DFT results

The In-Fe pair (In$_{Si}$–Fe$_{i}$) in diamond cubic Si (charge +1, spin 2, about Cs symmetry, nucleus: Si with 4 Si at 2.36 Å, 5.93 Å from the atom with the most spin, mean of 2 alike) was studied in r2SCAN on HSE06 geometries, where its local spin population from Voronoi analysis equals 0.022 electrons.
Within DD-PBE0 on HSE06 geometries, Ni at the Hf position in monoclinic HfO$_2$ (charge 0, spin 1, about C1 symmetry, nucleus: Ni with 6 O at 1.86 to 2.18 Å, part of the defect and with the most spin) (remark: the ground state is unsure) is found to have a local spin population from Voronoi analysis of 0.995 electrons.
A B interstitial in 4H-SiC (space group P6$_3$mc) (4H polytype, charge +2, spin 1/2, about C3v symmetry, nucleus: Si with 4 C at 1.87 to 1.94 Å, 2.46 Å from the atom with the most spin, mean of 3 alike) was studied in r2SCAN on HSE06 geometries, where its local spin population from Voronoi analysis equals 0.040 electrons.
The Al-As pair (Al$_{Si}$–As$_{Si}$) in α-quartz SiO$_2$ (space group P3$_2$21) (charge +1, spin 1/2, about C1 symmetry, nucleus: Si with 4 O at 1.59 to 1.68 Å, 1.68 Å from the atom with the most spin) was studied in DD-PBE0 on HSE06 geometries (remark: HSE06, which gave the structure, may spread the hole too far), where its local spin population from Voronoi analysis equals -0.010 electrons.